Computed values

We ran r2SCAN on Li5Mg2N3 (R3m) and found that its net magnetization is 0.00 μB per atom.
We ran r2SCAN on HfSb2Sc2Zr (P-4m2) and found that its net magnetization is 0.00 μB per atom.
When Ca3Rh4Ge4 (I-43m) is calculated with r2SCAN, the net magnetization is 0.00 μB per atom.
When RbSbCl6 (R-3) is calculated with r2SCAN+rVV10, the net magnetization is 0.00 μB per atom.
We ran r2SCAN on AlNbTa6 (Pmm2) and found that its net magnetization is 0.00 μB per atom.
When AuPSn (Cc) is calculated with optB86b-vdW, the net magnetization is 0.00 μB per atom.
We ran r2SCAN on HgTaS2 (P-6m2) and found that its net magnetization is 0.00 μB per atom.
We ran HSE06 on GeO6SbY (P312) and found that its net magnetization is 0.00 μB per atom.
We ran r2SCAN on Ti2TaMo2S2 (I4/mmm) and found that its net magnetization is 0.00 μB per atom.
When FrO6TaU (P4_1) is calculated with r2SCAN, the net magnetization is 0.00 μB per atom.
We ran r2SCAN+rVV10 on HgO5Te2 (P2_1) and found that its net magnetization is 0.00 μB per atom.
When AsReSe (Pmn2_1) is calculated with r2SCAN+rVV10, the net magnetization is 0.00 μB per atom.
We ran r2SCAN+D4 on BrSSb (Pnma) and found that its net magnetization is 0.00 μB per atom.
We ran r2SCAN on B2BaF2O3 (C2) and found that its net magnetization is 0.00 μB per atom.
We ran r2SCAN on MgN2Ti (Cm) and found that its net magnetization is 0.00 μB per atom.
We ran optB86b-vdW on HI6Zr2 (Amm2) and found that its net magnetization is 0.00 μB per atom.
We ran r2SCAN on Pt4Cu3In (Im-3m) and found that its net magnetization is 0.00 μB per atom.
When Ga5OsZr3 (P-62m) is calculated with PBEsol, the net magnetization is 0.00 μB per atom.
When AuBiPb (F-43m) is calculated with r2SCAN, the net magnetization is 0.00 μB per atom.
We ran optB86b-vdW on wolframite InO4Ta and found that its net magnetization is 0.00 μB per atom.
When BeClN3 (Pnna) is calculated with r2SCAN+rVV10, the net magnetization is 0.00 μB per atom.
When BeLiN (Pbcm) is calculated with rev-vdW-DF2, the net magnetization is 0.00 μB per atom.
We ran r2SCAN+rVV10 on RbAs4O6Br (R3m) and found that its net magnetization is 0.00 μB per atom.
When AuS2Sc (P6_3/mmc) is calculated with r2SCAN+rVV10, the net magnetization is 0.00 μB per atom.